C4H9NO2 in C2/c was studied in HSE06, where its calculated bandgap equals 6.8 eV.

CrPt₆Ga in P4/mmm, no. 123 was studied in r²SCAN, where its volume per atom equals 15 Å3/atom.